DFT results

Task: estimate the r²SCAN+rVV10//rev-vdW-DF2 result for the reaction AlH2(acac)* → AlH(acac)* + H* on Al/Ni-terminated NiAl(110) (acac: acetylacetonate) (remark: the same calculation in rev-vdW-DF2 missed its lab check).
Answer: energy barrier for the surface reaction from the adsorbed initial state 0.04 eV and energy of the activated complex relative to the reactant in the gas phase -2.36 eV

Task: estimate the r²SCAN-D4//ωB97X-D3(BJ) result for gaseous Ti(NEtMe) (name: (ethylmethylamido)titanium) (remark: not checked against measurements; a ground state's spin is unsure).
Answer: ionization energy without geometry relaxation 5.98 eV, adiabatic ionization energy (rearranged cation) 5.69 eV, EA_v 0.38 eV and EA_adiab 0.46 eV

Task: estimate the CCSD(T) with measured sublimation enthalpies result for the reaction Rh(C2H4)2(acac)(g) + 3 NH3(g) → Rh(s) + 2 C2H4(g) + 3 HCN(g) + 2 CO(g) + 13/2 H2(g) (acac: acetylacetonate).
Answer: 298 K reaction enthalpy 6.87 eV

Q: What does r2SCAN give for a substitutional mercury impurity at the aluminum site in wurtzite aluminum nitride (P63mc) (most stable geometry for each charge state) (remark: not checked against measurements)?
A: The minimum principal component of the elastic dipole tensor for q = 0 (positive = expansive) is 11.9 eV, the median of the three elastic dipole tensor eigenvalues for the defect with charge 0 (positive when the crystal tends to expand) is 16.2 eV and the maximum eigenvalue of the elastic dipole tensor Pij for q = 0 (positive = expansive) is 16.2 eV.

Task: estimate the B2GP-PLYP-D3(BJ)//ωB97X-D3(BJ) result for the gas-phase dissociation BMe2(SMe) → BMe(SMe) + CH3 (remark: not checked against measurements).
Answer: ΔE_diss(0 K) 4.22 eV

Q: What does RPBE//r²SCAN+rVV10 give for the removal of one surface atom as TiBr(g) on initially clean TiN(100) after adsorption of 2.8 Br atoms per nm² (surface area of 0.71 nm² per cell) (remark: not checked against measurements; an upper bound)?
A: The removal energy at the easiest site found, with any ligands taken from the surface is 6.73 eV.

Q: What does ωB97X-D3(BJ) give for gaseous Te(OH)⁻ (singlet, anion of: hydroxotellurium)?
A: The ZPE correction is 0.333 eV.

Q: What does r²SCAN ΔSCF on HSE06 geometries give for a Y atom (bonded to 7 O at 2.29 to 2.55 Å; 3.2 Å into the amorphous Y2O3 from the interface) in a stack of amorphous Y2O3 on amorphous SiO2 (remark: atoms' shifts narrowly missed their lab check; one small model of the interface)?
A: The Y 3d CLS vs. mean BE inside a-Y2O3 is 0.71 eV.